DFT results

HSEsol predicts that a 2D slab of molybdenum(IV) selenide has an E$_{vac}$ − E$_{VBM}$ of 5.8 eV.

AM05 gives a sheet of HfZr3S8 an E$_{vac}$ − E$_{VBM}$ of 6.3 eV.